Boltzmann equation in r2SCAN+U, with Pb's mass set to 137.3 predicts that PbCu2O2 [C2/c] (temperature: 300, mass of: Pb, mass: 137.3) has a directionally averaged κL at room temperature from the r2SCAN+U phonon BTE with one element's mass altered of 2.90 W m⁻¹ K⁻¹, a lattice thermal conductivity along the most conductive direction at room temperature from the Boltzmann transport equation (r2SCAN+U, atomic mass of one element changed) of 3.65 W m⁻¹ K⁻¹, a r2SCAN+U BTE phonon thermal conductivity κph in the direction of poorest heat conduction at room temperature, with one element's atomic mass changed of 2.46 W m⁻¹ K⁻¹, a max/min anisotropy of κ_lat at room temperature from the r2SCAN+U phonon BTE with mass substitution on one element of 1.48, a directionally averaged lattice thermal conductivity of the isotopically pure crystal at room temperature from the Boltzmann transport equation using r²SCAN+U, with an altered atomic mass for one element of 2.92 W m⁻¹ K⁻¹ and an average phonon linewidth-to-frequency ratio at room temperature from the r2SCAN+U Boltzmann transport equation with the mass of one element modified of 2.22 %. DFT-r2SCAN gives Fr4SeCl2 [Cmmm] a high-frequency dielectric constant ε∞ (r2SCAN) of 3.11. r2SCAN+rVV10 gives LuScBr4Cl2 [C2/m] a net magnetic moment μ of 0.00 μ_B/atom. Boltzmann transport with scattering in proportion to the density of states (r2SCAN's bands fitted to HSE06's, with spin-orbit coupling) gives Ag3PSe4 [Pmn21, no. 31] (temperature: 600, bands: hse06, doping: 21) a p-type Seebeck coefficient S (p = 10²¹ cm⁻³, T = 600 K, τ⁻¹ ∝ DOS) of 75 uV/K. DFT-r2SCAN gives WNiB2 [C2/m] an E_form of -0.30 eV per atom. DFT-HSE06 predicts that HgBe4I10 [I-4] has an a-axis lattice thermal conductivity at room temperature (BTE, HSE06) of 0.16 W m⁻¹ K⁻¹, a bb component of the lattice thermal conductivity tensor at room temperature (BTE with HSE06 force constants) of 0.16 W m⁻¹ K⁻¹, a c-axis κl at room temperature obtained by solving the BTE at the HSE06 level of 0.24 W m⁻¹ K⁻¹, a thermal-conductivity-weighted median phonon mean free path at room temperature from HSE06 BTE calculations of 19.8 nm, a HSE06-BTE average κ_lat at room temperature with no isotope scattering of 0.19 W m⁻¹ K⁻¹ and a fractional four-phonon scattering rate Γ4/Γ_tot of heat-carrying phonons at room temperature from the HSE06 Boltzmann transport equation (BTE) of 39.0 %. r2SCAN+rVV10 gives HgTe2 [P-421m, no. 113] a K0 of 23 GPa. r2SCAN+rVV10 predicts that full-Heusler Fe2TiGe [Fm-3m, no. 225] has a D_calc of 8.24 g cm⁻³, a decomposition energy ΔEd (compound minus competing phases) of 77 meV/atom and an E_coh per atom of 5.03 eV per atom.